Formula; Symmetry; System; Method; Remark; Result
insertion channel of the gas-phase SiCl2 + CrO2Cl2 reaction leading to CrO2(SiCl3)Cl; -; -; CCSD(T)//ωB97X-D3(BJ); "the same calculation in ωB97M-V missed its lab check on transition metals' reaction enthalpies; a species has a lower, rearranged form"; molar reaction enthalpy Δ_rH at T = 298 K -193.4 kJ mol⁻¹
a-HfO2 surface at a coverage of 6.7 OH/nm²; -; band of the Hf-O stretch of OH bonded to two Hf (one mode per cell) at the reacting site before the step O-H* + O-HfCl3* → (O)2HfCl2* + HCl (earlier: HfCl4 binds at O-H and loses Cl as HCl), 1.2 nm² cell; rev-vdW-DF2; "not checked against measurements; one small patch, and a learned potential made the glass; less sure, as it couples to atoms that were held"; IR band intensity per simulation cell (electric field along the surface normal) 3.2 km/mol
bilayer InTe (GaSe type), antiparallel, AbbA BaaB; -; sites lettered from the bottom, anions in capitals; r2SCAN+rVV10; not checked against measurements; "valence band maximum with respect to the top-side vacuum level, at 0.12 of the Γ→K distance -5.336 eV; share of the VBM partial charge density in layer 1 from the bottom 50 %; share of the VBM partial charge density in layer 2 from the bottom 50 %; CB edge position (M point) vs. top vacuum level -3.994 eV; fraction of the CBM probability density in layer 1 from the bottom 50 %; fraction of the CBM probability density in layer 2 from the bottom 50 %"
non-crystalline Ga-Zn oxide of metal composition Ga:Zn = 1:5; -; "O atom (of a hydroxyl; neighbours Zn at 1.98 Å (which has 4 O), Ga at 2.04 Å (5 O); H at 0.970 Å; 0.97 Å from the defect) at interstitial H (charge -1; as a hydroxyl; nearest metals Zn at 2.4 Å, Zn at 2.4 Å, Zn at 2.5 Å, Ga at 2.6 Å and Zn at 2.8 Å)"; HSE06 on r2SCAN geometries; "such values missed their lab check; a learned potential made the glass; metals trap two of the electrons, and in HSE06 such forms are almost never as stable as charge +1"; "¹⁷O C_Q -7.30 MHz; EFG tensor asymmetry 0.22"
non-crystalline Ga-Zn oxide of metal composition Ga:Zn = 1:2; -; "Zn atom (bonded to 4 O; 3.07 Å from the defect) at an O vacancy holding one H (charge +1; as H on metal; the missing O was bonded to 4 Zn; nearest metals Zn at 1.7 Å, Zn at 2.0 Å, Zn at 2.2 Å, Zn at 2.7 Å and Zn at 3.2 Å)"; LAK on r2SCAN geometries; "such values missed their lab check; a learned potential made the glass"; nuclear quadrupole coupling constant C_Q of ⁶⁷Zn 34.8 MHz
non-crystalline In-Zn oxide of metal composition In:Zn = 2:1; -; "O atom (bonded to 4 In; 3.56 Å from the defect) at interstitial H (charge +1; as a hydroxyl; nearest metals Zn at 2.4 Å, Zn at 2.5 Å, In at 2.6 Å, Zn at 2.6 Å and Zn at 3.0 Å)"; DFT-r2SCAN; "not checked against measurements; a learned potential made the glass; without the cell's charged background, about 0.2 eV higher per unit of positive charge; with the core hole its sign may differ"; "initial-state O 1s binding energy relative to the average for oxygen in the defect-free film 0.11 eV; initial-state contribution to the O 1s binding energy shift, referenced to the same atom with no defect present -0.05 eV"
zincblende InP; F-43m; carbon replacing phosphorus adjacent to phosphorus on the indium site, charge +1, C3v symmetry, local vibrational mode: the 3rd highest of 8 found about its light atoms; HSE06 at r2SCAN's lattice; "further local modes may be missing; may lie within the host's longitudinal optical band"; ω_harm (64-site cell, 1 k-point) 355 cm-1
wurtzite AlN; P6_3mc; carbon replacing aluminum, net spin 1 μB at charge -2 and 0 μB at charge -3, in a metastable form at charge -3; DD-r2SCAN; "it has rearranged away from the named sites; one charge is never the lowest (negative U); one vibration describes it poorly; such barriers missed their lab check, and real ones can be far lower"; "classical thermal barrier for electron capture from the 1D configuration-coordinate model, starting charge state -2 0.83 eV; Marcus barrier height for electron trapping at the defect with charge -2 0.08 eV; E_b (Marcus), hole capture, q = -3 2.35 eV"